Simulation summary

At the r2SCAN+rVV10 level, Hg replacing Ag in AgCrP₂S₆ (P2/c) (1 out of 4) (remark: not the ground state) shows a substitutional energy of 0.75 eV.